crystal & space group & method & minimum optical phonon frequency ω$_{min}$ at the Γ point (imaginary modes negative) [1/cm] \\
\hline
TaNbMoPd & F-43m & MACE-MPA-0 (machine-learned potential) & 139.7 \\